Computed values

Formula & Space group & Functional & Energy of mixing from TiRu2Ge and TiRu2Sn in the Fm-3m structure [meV/atom] \\
\hline
Ti₂Ru₄SnGe & P4/mmm & GGA-PBEsol & 14.10 \\